Relaxed structures from a DFT study of interstitial Co in MgZn3Se4 (P-43m)

They can include metastable forms and reference structures, such as a clean host or a free molecule. Learned potentials proposed many of the starting structures, and made any amorphous part.

A periodic cell (CoMg6Se24Zn18, charge +1, atomic moments summing to 1.9 μB), relaxed in r2SCAN with forces of up to 0.20 eV/Å left:
49
Lattice="-5.7376 -5.7376 5.7376 -5.7376 5.7376 5.7376 -5.7376 0 -11.4751" pbc="T T T"
Se -7.237 1.444 -7.256
Zn -8.654 -2.869 -5.774
Mg -5.753 0.013 -5.789
Zn -8.593 2.885 -5.827
Se -10.033 -4.279 -4.306
Se -7.193 -1.503 -4.339
Se -10.031 1.456 -4.253
Co -8.42 3.128 -3.209
Zn -11.52 -2.893 -2.914
Zn -8.613 -0.137 -2.926
Zn -2.873 -0.008 -2.879
Zn -11.627 2.865 -2.928
Se -7.222 -4.277 -1.491
Se -10.008 -1.529 -1.52
Se -4.304 -1.461 -1.511
Se -13.023 1.468 -1.525
Se -7.273 1.488 -1.538
Se -10.025 4.211 -1.514
Mg -11.315 0.177 -0.218
Zn -8.602 -2.876 -0.009
Mg -5.748 0.014 -0.04
Zn -8.611 2.888 0.075
Se -12.753 -1.328 1.29
Se -10.001 -4.301 1.422
Se -7.211 -1.461 1.426
Se -1.515 -1.453 1.405
Se -4.296 1.478 1.43
Se -9.992 1.471 1.479
Se -7.202 4.285 1.456
Zn -11.397 -2.87 2.81
Zn -5.758 -2.879 2.83
Zn -14.335 0.049 2.811
Zn -2.92 -0.015 2.817
Zn -11.494 2.857 2.848
Zn -5.758 2.853 2.842
Zn -8.593 -0.034 2.854
Se -7.222 -4.264 4.236
Se -10.005 -1.481 4.247
Se -4.298 -1.468 4.234
Se -7.232 1.479 4.242
Se -4.294 4.25 4.239
Zn -8.607 -2.879 5.716
Mg -11.478 -0.006 5.701
Mg -5.773 -0.001 5.679
Zn -8.653 2.867 5.693
Mg -5.757 5.734 5.687
Se -7.218 -1.466 7.179
Se -10.029 1.469 7.169
Zn -8.66 -0.034 8.551

A periodic cell (CoMg6Se24Zn18, atomic moments summing to 1.1 μB), relaxed in r2SCAN with forces of up to 0.21 eV/Å left:
49
Lattice="-5.7376 -5.7376 5.7376 -5.7376 5.7376 5.7376 -5.7376 0 -11.4751" pbc="T T T"
Se -9.983 -1.483 -7.213
Se -7.211 1.431 -7.221
Se -9.982 4.243 -7.218
Zn -8.576 -2.905 -5.772
Mg -5.687 -0.01 -5.795
Zn -8.613 2.794 -5.763
Se -10.196 -4.234 -4.302
Se -10.019 1.454 -4.274
Se -7.179 -1.395 -4.242
Co -8.22 -3.495 -3.374
Zn -2.854 -0.016 -2.879
Zn -5.705 2.803 -2.874
Zn -11.459 2.882 -2.894
Zn -11.549 -2.813 -2.835
Zn -8.631 0.029 -2.831
Se -4.249 -1.477 -1.483
Se -12.933 1.47 -1.52
Se -7.19 1.461 -1.453
Se -9.955 4.262 -1.511
Se -7.179 -4.196 -1.36
Se -10.041 -1.432 -1.435
Mg -5.723 -0.025 -0.006
Zn -8.58 2.878 -0.008
Zn -8.631 -2.811 0.059
Mg -11.536 0.052 0.054
Se -12.895 -1.601 1.415
Se -9.988 -4.303 1.456
Se -7.187 -1.45 1.503
Se -9.964 1.468 1.461
Se -4.266 1.46 1.455
Se -7.184 4.269 1.462
Zn -14.255 -0.107 2.758
Zn -2.87 -0.015 2.845
Zn -11.431 2.838 2.845
Zn -5.731 -2.88 2.879
Zn -8.582 0.004 2.884
Zn -5.728 2.857 2.856
Se -10.002 -1.484 4.244
Se -7.216 -4.273 4.256
Se -7.186 1.469 4.275
Zn -8.608 -2.877 5.73
Mg -11.442 -0.025 5.728
Mg -5.727 -0.027 5.729
Zn -8.605 2.858 5.73
Mg -5.764 5.684 5.671
Se -7.241 -1.449 7.187
Se -10.014 1.472 7.198
Se -7.208 4.259 7.189
Zn -8.622 0.002 8.583

A periodic cell (CoMg6Se24Zn18, atomic moments summing to 1.1 μB), relaxed in r2SCAN with forces of up to 0.16 eV/Å left:
49
Lattice="-5.7376 -5.7376 5.7376 -5.7376 5.7376 5.7376 -5.7376 0 -11.4751" pbc="T T T"
Se -7.192 -1.445 -9.954
Zn -8.597 0.01 -8.566
Se -10.004 -1.441 -7.163
Se -7.203 1.463 -7.167
Se -10.004 4.271 -7.179
Zn -8.615 -2.89 -5.715
Mg -11.484 0.009 -5.69
Mg -5.732 -0.012 -5.704
Zn -8.62 2.85 -5.712
Se -7.234 -1.468 -4.26
Se -10.015 -4.28 -4.249
Se -12.957 -1.461 -4.239
Se -10.025 1.479 -4.228
Zn -11.497 -2.886 -2.86
Zn -8.633 -0.022 -2.867
Zn -2.855 0.04 -2.846
Zn -11.47 2.878 -2.808
Zn -5.827 -2.752 -2.73
Se -10.044 -1.476 -1.46
Se -7.211 1.402 -1.46
Se -12.966 1.464 -1.456
Se -7.238 -4.272 -1.441
Se -4.223 -1.446 -1.436
Se -9.979 4.255 -1.41
Zn -8.64 -2.879 0.003
Mg -11.54 -0.039 0.022
Mg -5.67 0.022 0.027
Mg -0.009 0.007 0.008
Zn -8.584 2.901 0.126
Co -8.401 0.499 0.557
Se -7.2 -1.473 1.411
Se -10.021 -4.262 1.502
Se -12.973 -1.513 1.516
Se -10.24 1.507 1.526
Se -4.251 1.49 1.516
Se -7.174 4.326 1.523
Zn -11.448 -2.84 2.912
Zn -5.713 -2.827 2.918
Zn -14.356 -0.018 2.89
Zn -8.604 0.102 2.938
Zn -5.748 2.872 2.896
Se -7.2 -4.228 4.288
Se -9.98 -1.445 4.296
Se -7.199 1.508 4.343
Mg -11.467 0.024 5.746
Zn -8.607 -2.857 5.77
Zn -8.598 2.896 5.81
Se -10.023 1.498 7.233
Zn -8.628 0.007 8.622

A periodic cell (CoMg6Se24Zn18, charge +1, atomic moments summing to 1.9 μB), relaxed in r2SCAN with forces of up to 0.10 eV/Å left:
49
Lattice="-5.7376 -5.7376 5.7376 -5.7376 5.7376 5.7376 -5.7376 0 -11.4751" pbc="T T T"
Se -7.249 1.431 -7.242
Mg -5.557 0.122 -5.923
Zn -8.57 -2.912 -5.826
Zn -8.621 2.833 -5.751
Se -7.02 -1.384 -4.446
Se -9.996 1.418 -4.29
Se -12.914 4.232 -4.286
Se -9.994 -4.3 -4.241
Co -8.367 -2.662 -3.124
Zn -11.588 -2.893 -2.891
Zn -2.829 -0.066 -2.861
Zn -8.563 0.01 -2.91
Zn -11.464 2.821 -2.902
Zn -5.727 2.836 -2.87
Se -7.227 -4.299 -1.5
Se -9.991 -1.561 -1.483
Se -4.238 -1.517 -1.469
Se -12.923 1.411 -1.51
Se -7.182 1.423 -1.481
Se -9.962 4.185 -1.506
Mg -11.453 -0.016 -0.026
Mg -5.706 -0.039 -0.015
Zn -8.565 2.82 -0.001
Zn -8.583 -2.907 0.101
Se -12.9 -1.528 1.417
Se -9.968 1.409 1.447
Se -4.249 1.434 1.45
Se -7.182 4.24 1.446
Se -9.973 -4.308 1.506
Se -7.165 -1.5 1.468
Zn -14.308 -0.139 2.824
Zn -2.877 -0.074 2.827
Zn -11.374 2.837 2.836
Zn -5.716 2.83 2.843
Zn -5.715 -2.927 2.855
Zn -8.568 -0.045 2.865
Se -9.997 -1.495 4.241
Se -7.179 1.438 4.245
Se -7.192 -4.298 4.258
Se -4.259 -1.521 4.253
Se -4.257 4.237 4.252
Zn -8.611 -2.907 5.709
Mg -11.437 -0.037 5.727
Mg -5.725 -0.039 5.705
Zn -8.565 2.819 5.724
Mg -5.733 5.697 5.7
Se -7.216 -1.489 7.163
Se -9.989 1.441 7.181
Zn -8.614 -0.046 8.574

A periodic cell (CoMg6Se24Zn18, charge -1), relaxed in r2SCAN:
49
Lattice="-5.7376 -5.7376 5.7376 -5.7376 5.7376 5.7376 -5.7376 0 -11.4751" pbc="T T T"
Se -7.269 1.522 -7.259
Se -9.956 -1.503 -7.199
Mg -5.772 0.067 -5.816
Zn -8.639 2.932 -5.779
Se -10.139 -4.284 -4.276
Se -7.207 -1.316 -4.285
Se -10.051 1.536 -4.322
Zn -11.553 -2.838 -2.932
Zn -5.781 -2.753 -2.867
Zn -2.872 0.038 -2.916
Zn -8.647 0.076 -2.923
Zn -11.551 2.903 -2.929
Zn -5.746 2.856 -2.895
Se -10.032 -1.45 -1.574
Se -13.009 1.513 -1.56
Se -4.257 -1.434 -1.501
Se -7.252 1.513 -1.482
Se -10.066 4.257 -1.494
Se -7.283 -4.248 -1.334
Mg -11.52 0.025 -0.177
Mg -5.765 0.025 -0.054
Zn -8.691 -2.75 -0.008
Zn -8.693 2.877 -0.007
Zn -13.538 2.072 0.866
Se -10.021 -4.243 1.424
Se -12.869 -1.456 1.417
Se -7.206 -1.44 1.436
Se -1.522 -1.419 1.407
Se -10.028 1.356 1.416
Se -4.296 1.498 1.41
Se -7.25 4.251 1.452
Co -12.195 0.756 2.359
Zn -8.599 -0.009 2.848
Zn -5.76 2.863 2.833
Zn -5.686 -2.764 2.869
Zn -14.448 0.01 2.869
Zn -2.98 -0.013 2.867
Se -7.222 -4.216 4.193
Se -10.033 -1.457 4.246
Se -7.219 1.476 4.243
Mg -5.685 -0.019 5.638
Mg -5.791 -5.704 5.665
Zn -8.605 -2.852 5.701
Mg -11.505 -0.013 5.74
Zn -8.623 2.869 5.709
Se -7.234 -1.41 7.137
Se -10.05 1.495 7.157
Zn -8.639 0.039 8.541
Se -10.041 -1.428 9.945

A periodic cell (CoMg6Se24Zn18, charge -1), relaxed in r2SCAN with forces of up to 0.12 eV/Å left:
49
Lattice="-5.7376 -5.7376 5.7376 -5.7376 5.7376 5.7376 -5.7376 0 -11.4751" pbc="T T T"
Se -9.977 -1.519 -7.213
Se -7.205 1.434 -7.231
Zn -8.525 -2.958 -5.792
Mg -5.726 -0.028 -5.761
Zn -8.605 2.787 -5.766
Mg -11.44 -0.053 -5.734
Se -10.009 1.443 -4.28
Se -10.111 -4.243 -4.2
Se -7.24 -1.345 -4.24
Co -7.955 -3.45 -3.523
Zn -2.856 -0.034 -2.898
Zn -5.72 2.789 -2.877
Zn -11.443 2.892 -2.934
Zn -11.464 -2.782 -2.767
Zn -8.702 -0.041 -2.771
Se -12.942 1.458 -1.65
Se -15.717 -1.481 -1.477
Se -4.264 -1.502 -1.51
Se -7.189 1.439 -1.461
Se -9.983 4.262 -1.498
Se -7.283 -4.248 -1.381
Se -10.188 -1.302 -1.284
Zn -8.711 -2.793 -0.014
Mg -17.178 0.011 -0.011
Mg -5.727 -0.043 -0.019
Zn -8.548 2.889 -0.04
Mg -11.855 0.404 0.382
Se -9.997 -4.306 1.46
Se -12.949 -1.612 1.465
Se -7.181 -1.504 1.464
Se -4.267 1.443 1.455
Se -9.828 1.461 1.474
Se -7.156 4.272 1.453
Zn -14.285 -0.043 2.791
Zn -11.426 2.788 2.783
Zn -5.715 -2.893 2.852
Zn -8.528 -0.044 2.879
Zn -2.86 -0.037 2.855
Zn -5.723 2.857 2.863
Se -7.195 -4.296 4.24
Se -9.997 -1.495 4.24
Se -7.16 1.447 4.288
Zn -8.597 -2.909 5.709
Mg -11.476 0.003 5.673
Zn -8.604 2.857 5.71
Se -7.211 -1.513 7.169
Se -10.013 1.448 7.162
Se -7.205 4.273 7.155
Zn -8.61 -0.044 8.521

A periodic cell (CoMg6Se24Zn18, charge -1, atomic moments summing to 1.8 μB), relaxed in r2SCAN:
49
Lattice="-5.7376 -5.7376 5.7376 -5.7376 5.7376 5.7376 -5.7376 0 -11.4751" pbc="T T T"
Se -7.286 1.522 -7.273
Se -9.95 -1.505 -7.204
Mg -5.785 0.089 -5.825
Zn -8.66 2.903 -5.795
Se -10.195 -4.221 -4.298
Se -7.298 -1.223 -4.332
Se -10.066 1.548 -4.319
Zn -5.868 -2.684 -3.013
Zn -11.57 2.912 -2.957
Zn -11.579 -2.808 -2.905
Zn -2.877 0.006 -2.904
Zn -8.682 0.116 -2.887
Zn -5.727 2.792 -2.886
Se -13 1.521 -1.604
Se -4.304 -1.466 -1.537
Se -10.059 -1.42 -1.517
Se -7.243 1.498 -1.45
Se -10.073 4.272 -1.504
Se -7.231 -4.291 -1.28
Mg -11.559 0.09 -0.109
Zn -8.691 -2.756 0.004
Mg -5.742 0.014 -0.043
Zn -8.662 2.904 -0.026
Zn -13.506 2.048 0.887
Se -9.998 -4.271 1.416
Se -7.18 -1.465 1.424
Se -1.543 -1.415 1.383
Se -4.29 1.503 1.41
Se -12.897 -1.543 1.464
Se -9.927 1.395 1.494
Se -7.238 4.236 1.474
Co -12.185 0.713 2.388
Zn -14.521 0.054 2.785
Zn -5.671 -2.775 2.871
Zn -8.508 -0.024 2.87
Zn -2.986 -0.019 2.856
Zn -5.738 2.859 2.854
Se -7.225 -4.228 4.179
Se -10.01 -1.472 4.221
Se -7.183 1.481 4.274
Mg -5.798 -5.702 5.665
Zn -8.601 -2.864 5.69
Mg -5.666 -0.032 5.653
Zn -8.644 2.868 5.689
Mg -11.458 -0.067 5.774
Se -7.239 -1.416 7.121
Se -10.041 1.491 7.154
Zn -8.613 0.045 8.521
Se -10.025 -1.411 9.946

A periodic cell (CoMg6Se24Zn18, atomic moments summing to 1.1 μB), relaxed in r2SCAN with forces of up to 0.16 eV/Å left:
49
Lattice="-5.7376 -5.7376 5.7376 -5.7376 5.7376 5.7376 -5.7376 0 -11.4751" pbc="T T T"
Se -9.973 -1.501 -7.219
Se -7.224 1.431 -7.234
Mg -5.743 -0.013 -5.754
Zn -8.629 2.804 -5.774
Zn -8.621 -2.918 -5.702
Se -7.209 -1.481 -4.281
Se -10.023 1.441 -4.276
Se -10.222 -4.234 -4.237
Zn -8.597 -0.007 -2.892
Zn -2.878 -0.016 -2.896
Zn -11.435 2.9 -2.891
Zn -11.575 -2.758 -2.771
Se -9.979 -1.458 -1.464
Se -4.269 -1.478 -1.487
Se -12.93 1.403 -1.507
Se -7.208 1.475 -1.494
Se -9.981 4.276 -1.476
Se -7.191 -4.232 -1.42
Zn -8.605 -2.856 0.033
Mg -11.429 0.006 0.012
Mg -5.737 -0.005 -0.03
Zn -8.602 2.862 -0.011
Co -14.172 0.384 0.524
Se -12.946 -1.525 1.379
Se -4.262 1.452 1.437
Se -7.207 4.263 1.446
Se -10.015 -4.276 1.451
Se -7.188 -1.46 1.471
Se -9.986 1.477 1.476
Zn -2.862 -0.039 2.823
Zn -5.745 2.849 2.828
Zn -11.447 -2.882 2.875
Zn -5.725 -2.877 2.861
Zn -8.59 -0.004 2.859
Zn -14.324 0.085 2.926
Zn -11.485 2.86 2.857
Se -7.215 -4.285 4.22
Se -4.268 4.247 4.232
Se -10 -1.467 4.254
Se -7.192 1.454 4.255
Zn -8.596 -2.902 5.703
Mg -11.471 -0.009 5.729
Mg -5.721 -0.033 5.705
Zn -8.604 2.85 5.705
Mg -5.756 5.711 5.689
Se -7.233 -1.466 7.167
Se -10.011 1.471 7.178
Se -7.204 4.229 7.177
Zn -8.625 -0.008 8.554

A periodic cell (CoMg6Se24Zn18, atomic moments summing to 1.2 μB), relaxed in r2SCAN with forces of up to 0.12 eV/Å left:
49
Lattice="-5.7376 -5.7376 5.7376 -5.7376 5.7376 5.7376 -5.7376 0 -11.4751" pbc="T T T"
Se -7.179 1.402 -7.245
Zn -8.521 -2.912 -5.913
Mg -11.447 -0.04 -5.761
Mg -5.687 -0.025 -5.777
Zn -8.588 2.757 -5.794
Se -10.145 -4.254 -4.262
Se -9.971 1.408 -4.302
Se -7.184 -1.406 -4.226
Co -8.085 -3.582 -3.596
Zn -11.393 2.863 -2.962
Zn -2.809 -0.041 -2.91
Zn -5.664 2.751 -2.869
Zn -11.479 -2.772 -2.77
Zn -8.681 -0.046 -2.762
Se -12.906 1.457 -1.661
Se -15.685 -1.512 -1.507
Se -4.203 -1.466 -1.472
Se -7.167 1.419 -1.464
Se -9.962 4.229 -1.49
Se -7.196 -4.208 -1.419
Se -10.152 -1.335 -1.325
Zn -8.688 -2.765 -0.016
Mg -5.705 -0.037 -0.001
Zn -8.537 2.843 -0.032
Mg -12.055 0.51 0.519
Se -9.947 -4.325 1.436
Se -12.902 -1.678 1.449
Se -4.227 1.436 1.441
Se -7.144 4.244 1.435
Se -7.171 -1.492 1.464
Se -9.906 1.47 1.475
Zn -5.704 -2.907 2.831
Zn -14.24 -0.172 2.808
Zn -2.826 -0.045 2.816
Zn -5.692 2.828 2.836
Zn -11.351 2.864 2.848
Zn -8.551 -0.042 2.863
Se -7.172 -4.293 4.227
Se -9.973 -1.512 4.234
Se -4.239 -1.49 4.221
Se -7.158 1.442 4.246
Mg -5.719 5.678 5.649
Zn -8.573 -2.913 5.707
Mg -11.434 -0.033 5.684
Zn -8.562 2.831 5.703
Se -9.992 1.449 7.149
Se -7.164 4.245 7.149
Se -7.195 -1.5 7.158
Zn -8.602 -0.044 8.513

A periodic cell (CoMg6Se24Zn18, charge +2, atomic moments summing to 2.7 μB), relaxed in r2SCAN:
49
Lattice="-5.7376 -5.7376 5.7376 -5.7376 5.7376 5.7376 -5.7376 0 -11.4751" pbc="T T T"
Se -7.233 1.422 -7.205
Zn -8.593 -2.885 -5.936
Mg -5.68 0.024 -5.796
Zn -8.625 2.858 -5.775
Se -9.987 -4.279 -4.282
Se -7.199 -1.507 -4.271
Se -10.021 1.472 -4.309
Se -4.275 1.419 -4.243
Zn -11.645 -2.891 -2.894
Co -8.577 -2.918 -2.873
Zn -2.826 -0.029 -2.859
Zn -8.592 0.15 -2.892
Zn -11.481 2.86 -2.91
Zn -5.72 2.858 -2.864
Se -9.982 -1.509 -1.502
Se -4.229 -1.476 -1.458
Se -12.91 1.422 -1.522
Se -7.175 1.471 -1.462
Se -10.016 4.214 -1.467
Mg -11.499 0.018 0.022
Mg -5.709 -0.011 -0.004
Zn -8.572 2.864 -0.002
Zn -8.588 -2.905 0.156
Se -12.915 -1.524 1.426
Se -9.952 1.419 1.428
Se -4.26 1.473 1.446
Se -7.177 -1.469 1.467
Se -7.199 4.26 1.458
Zn -5.725 -2.895 2.846
Zn -2.886 -0.012 2.816
Zn -5.727 2.852 2.848
Zn -14.332 -0.185 2.85
Zn -8.57 -0.021 2.881
Zn -11.28 2.837 2.856
Se -9.994 -1.48 4.235
Se -4.277 -1.466 4.228
Se -7.187 1.464 4.246
Se -7.19 -4.265 4.252
Se -12.925 1.438 4.251
Zn -8.613 -2.888 5.705
Mg -5.743 -0.013 5.708
Zn -8.57 2.834 5.725
Mg -5.788 5.662 5.658
Mg -11.386 -0.083 5.793
Se -7.225 -1.469 7.165
Se -9.991 1.472 7.189
Se -7.202 4.261 7.198
Zn -8.622 -0.018 8.57
Se -9.99 -1.478 9.979

A periodic cell (CoMg6Se24Zn18, charge +1, atomic moments summing to 1.9 μB), relaxed in r2SCAN:
49
Lattice="-5.7376 -5.7376 5.7376 -5.7376 5.7376 5.7376 -5.7376 0 -11.4751" pbc="T T T"
Se -7.23 1.487 -7.249
Zn -8.704 2.847 -5.863
Zn -8.63 -2.859 -5.781
Mg -5.77 0.023 -5.778
Se -10.028 -4.249 -4.31
Se -7.222 -1.462 -4.311
Se -10.007 1.508 -4.291
Zn -11.513 -2.869 -2.92
Zn -5.738 -2.797 -2.908
Zn -8.609 0.012 -2.921
Zn -2.882 0.001 -2.883
Zn -5.772 2.825 -2.896
Zn -11.521 2.888 -2.919
Se -10.033 -1.452 -1.541
Se -4.282 -1.455 -1.489
Se -12.971 1.496 -1.514
Se -7.231 1.466 -1.491
Se -10.045 4.29 -1.52
Se -7.287 -4.199 -1.384
Mg -11.488 0.028 -0.103
Zn -8.586 2.947 -0.111
Mg -5.743 0.016 -0.022
Zn -8.76 -2.719 0.094
Se -12.934 -1.473 1.412
Se -1.499 -1.445 1.431
Se -9.99 1.465 1.424
Se -4.29 1.495 1.439
Se -10.035 -4.274 1.454
Se -7.201 -1.45 1.46
Se -7.246 4.254 1.458
Zn -14.415 0.004 2.81
Zn -2.895 0.004 2.833
Co -11.763 0.294 2.84
Zn -5.755 2.868 2.848
Zn -5.738 -2.868 2.86
Zn -8.544 0.033 2.855
Se -7.246 -4.236 4.232
Se -10.067 -1.406 4.205
Se -4.287 -1.448 4.244
Se -7.208 1.494 4.268
Mg -5.782 -5.704 5.708
Zn -8.616 -2.864 5.73
Mg -5.733 0.024 5.721
Zn -8.628 2.879 5.718
Mg -11.5 0.014 5.803
Se -7.225 -1.444 7.164
Se -10.01 1.49 7.197
Zn -8.613 0.007 8.571
Se -10.049 -1.422 9.962

A periodic cell (CoMg12Se48Zn36, charge +1, atomic moments summing to 2 μB), relaxed in r2SCAN:
97
Lattice="5.7376 11.4751 5.7376 5.7376 5.7376 -11.4751 -5.7376 11.4751 -5.7376" pbc="T T T"
Zn 2.793 17.131 -14.259
Se 1.43 15.713 -12.905
Mg 5.719 11.509 -11.472
Zn 2.876 14.33 -11.454
Zn 2.843 20.108 -11.474
Mg -0.02 17.219 -11.446
Mg 5.728 22.984 -11.448
Se 4.282 9.996 -10.025
Se 1.457 12.942 -9.999
Se -1.473 15.722 -9.991
Se 4.265 15.75 -10.006
Se 1.469 18.691 -10.011
Se 4.267 21.478 -10.014
Zn 5.737 8.625 -8.595
Zn 2.902 11.482 -8.638
Zn 8.58 11.483 -8.583
Zn 0.008 14.344 -8.585
Zn 5.732 14.344 -8.603
Zn 2.872 17.224 -8.61
Zn 8.6 17.204 -8.609
Zn 5.728 20.076 -8.606
Zn 2.864 22.943 -8.611
Zn 8.598 22.945 -8.601
Zn 5.714 25.806 -8.619
Se 1.544 9.945 -7.28
Se 4.284 7.196 -7.221
Se 7.19 10.018 -7.2
Se 4.26 12.948 -7.201
Se 7.202 15.739 -7.211
Se 1.472 15.752 -7.213
Se 4.266 18.683 -7.201
Se 1.467 21.481 -7.21
Se 7.2 21.479 -7.21
Se 4.263 24.415 -7.209
Se -1.462 12.931 -7.129
Mg 0.113 11.377 -5.843
Zn -2.948 14.443 -5.828
Mg 0.014 17.216 -5.75
Mg 0.008 5.738 -5.745
Zn -2.872 8.634 -5.749
Zn 2.899 8.585 -5.736
Mg 5.731 11.488 -5.728
Zn 8.599 14.344 -5.745
Zn 2.85 14.352 -5.747
Mg 5.729 17.198 -5.743
Zn 2.86 20.081 -5.741
Zn 8.597 20.077 -5.748
Mg 5.731 22.947 -5.742
Se 1.461 7.223 -4.273
Se 4.263 10.011 -4.268
Se -1.453 10.09 -4.283
Se 1.397 12.938 -4.274
Se 7.212 12.945 -4.273
Se -4.239 12.953 -4.27
Se -1.47 15.731 -4.256
Se 4.254 15.731 -4.268
Se 10.007 15.747 -4.277
Se 1.462 18.681 -4.268
Se 7.208 18.667 -4.285
Se 4.263 21.487 -4.264
Co -1.513 13.019 -4.21
Zn 2.88 5.758 -2.893
Zn 0.011 8.632 -2.864
Zn 5.735 8.607 -2.865
Zn 2.856 11.463 -2.862
Zn 5.739 14.335 -2.877
Zn 2.898 17.245 -2.879
Zn 8.602 17.204 -2.877
Zn -0.012 20.082 -2.881
Zn 5.737 20.064 -2.906
Zn 2.858 22.937 -2.857
Zn 0.103 14.442 -2.771
Se 1.428 4.314 -1.51
Se -1.472 7.229 -1.487
Se 4.266 7.203 -1.465
Se 1.472 10.009 -1.461
Se 4.26 12.938 -1.482
Se -1.469 12.959 -1.486
Se 7.204 15.739 -1.476
Se -1.471 18.68 -1.476
Se 4.28 18.704 -1.459
Se 1.458 21.48 -1.474
Se 1.52 15.796 -1.417
Zn 2.873 8.607 0.003
Mg 0.012 11.466 0.007
Mg 5.739 11.475 -0.004
Zn 2.901 14.329 0.024
Zn 8.599 14.339 -0.007
Se 1.47 7.208 1.471
Se 4.267 10.011 1.463
Se 1.466 12.947 1.466
Se 7.215 12.941 1.476
Se 4.275 15.756 1.473
Se 1.49 18.707 1.472
Zn 5.721 14.327 2.851
Se 4.268 12.941 4.268
Mg 5.734 11.466 5.724

A periodic cell (CoMg12Se48Zn36, atomic moments summing to 1.1 μB), relaxed in r2SCAN with forces of up to 0.11 eV/Å left:
97
Lattice="5.7376 11.4751 5.7376 5.7376 5.7376 -11.4751 -5.7376 11.4751 -5.7376" pbc="T T T"
Se 1.317 18.608 -15.667
Zn 2.867 11.476 -14.34
Zn 0.002 14.363 -14.338
Se 4.276 12.937 -12.934
Se 1.479 15.745 -12.931
Se 4.242 18.699 -12.861
Se 4.272 24.465 -12.902
Zn 2.865 8.609 -11.471
Mg 0.002 11.482 -11.479
Mg 5.739 11.473 -11.454
Zn 2.873 14.345 -11.48
Mg 0.005 17.225 -11.485
Zn 2.848 20.115 -11.401
Se 4.255 10.016 -9.997
Se 1.48 12.945 -10.023
Se 7.19 12.965 -10.001
Se -1.468 15.759 -10.018
Se 4.268 15.754 -10.013
Se 1.446 18.687 -9.984
Se 7.205 18.689 -9.998
Se 4.27 21.512 -9.98
Se 7.203 24.427 -10
Zn 0.009 14.347 -8.65
Zn 2.853 5.749 -8.59
Zn 5.666 8.611 -8.563
Zn 2.853 11.481 -8.606
Zn 8.601 11.553 -8.57
Zn 5.723 14.359 -8.606
Zn 2.872 17.217 -8.613
Zn 8.597 17.216 -8.595
Zn 5.737 20.093 -8.599
Zn 2.867 22.977 -8.584
Se -1.451 12.942 -7.275
Se 4.223 7.215 -7.16
Se 1.445 10.024 -7.202
Se 7.22 10.001 -7.215
Se 4.277 12.936 -7.211
Se 1.484 15.724 -7.228
Se 7.196 15.75 -7.198
Se 4.27 18.683 -7.211
Se 10.007 18.686 -7.2
Se 1.466 21.488 -7.206
Se 7.21 21.485 -7.202
Se 4.272 24.44 -7.194
Zn -2.896 14.379 -5.888
Mg 0.064 17.238 -5.788
Zn 2.858 2.874 -5.731
Zn 2.828 8.625 -5.723
Mg -0.027 11.503 -5.734
Mg 5.742 11.471 -5.736
Zn 2.882 14.333 -5.743
Zn 8.592 14.365 -5.711
Mg 5.732 17.219 -5.729
Zn 2.877 20.089 -5.748
Se 1.455 7.205 -4.27
Se -1.461 9.99 -4.272
Se 4.265 10.007 -4.272
Se 1.483 12.938 -4.275
Se 7.195 12.947 -4.261
Se 4.262 15.744 -4.269
Se 1.476 18.7 -4.273
Se 7.203 18.689 -4.266
Se 4.281 21.476 -4.286
Se 9.991 15.759 -4.249
Se -1.393 15.918 -4.21
Co -2.401 13.901 -3.639
Zn 2.876 5.754 -2.889
Zn -0.005 8.591 -2.87
Zn 5.716 8.614 -2.855
Zn -2.856 11.445 -2.871
Zn 2.872 11.472 -2.874
Zn 0.015 14.332 -2.877
Zn 5.722 14.341 -2.862
Zn 2.852 17.205 -2.871
Zn -0.003 20.09 -2.872
Zn 5.731 20.08 -2.866
Zn 2.88 22.947 -2.901
Se 1.443 4.303 -1.514
Se 4.26 7.209 -1.459
Se 1.468 10.003 -1.482
Se 4.261 12.938 -1.463
Se 1.462 15.736 -1.465
Se 7.196 15.742 -1.466
Se 4.262 18.675 -1.473
Se 1.491 21.481 -1.486
Zn 2.86 8.614 0.003
Mg 0.026 11.463 0.008
Mg 5.733 11.475 0.003
Zn 2.861 14.347 -0.004
Mg 0.002 17.217 -0.001
Mg 5.727 17.211 -0.001
Zn 2.868 20.073 -0.004
Mg -0.019 22.901 -0.037
Se 4.259 10.014 1.473
Se 7.198 12.948 1.467
Se 4.257 15.748 1.467
Zn 5.723 14.345 2.854
